| Compound | System | Functional | Remark | B–H bond length at the defect (64-site supercell, single k-point) [angstrom] |
|---|---|---|---|---|
| zinc-blende indium monophosphide | B–H complex (B_In–H_i), defect charge -1, point group C3v | PBEsol at r2SCAN's lattice | the defect has a further local mode, which wasn't calculated | 1.229 |